Simulation summary

Q: What does DFT-PBE give for SnSi3Ge4 in P-43m (+2% biaxial strain in the (001) plane)?
A: The calculated band gap is 0.00 eV.

Task: estimate the DFT-PBEsol result for Ga4Al2PAs5 in P3m1.
Answer: volume 22.3 Å³/atom